Simulation summary

## SrKSb [P63/mmc], (10-10) face, 20.0 Å slab
PET-OMat-S (machine-learned potential) results
surface formation energy: 0.74 J/m2

## ZnRhIrSi [F-43m], (110) face, 4.2 Å slab
PBEsol results
surface formation energy: 1.74 J/m2

## L12 TiCo3 [Pm-3m], (311) surface, 6.4 Å film
PBEsol results
surface formation energy: 2.96 J/m2

## LaIn3Bi2 [C2/c], (001) surface, 4.6 Å film
optPBE-vdW results
remark: doubtful: it includes the strain energy of another functional's geometry
surface formation energy: 0.50 J/m2

## SnV [I4/mmm], (110) face, 9.0 Å slab
PBEsol results
surface formation energy: 1.39 J/m2

## Cu3Au4 [I4/mmm], (100) face, 4.4 Å slab
WC results
remark: doubtful: it includes the strain energy of another functional's geometry
surface formation energy: 1.70 J/m2

## Ru6V5Si [Cmmm], (010) face, 19.0 Å slab
PBEsol results
surface formation energy: 2.87 J/m2

## Ag2YLa [Fm-3m], (110) face, 10.4 Å slab
r2SCAN+SOC results
remark: doubtful: it includes the strain energy of another functional's geometry
surface formation energy: 0.91 J/m2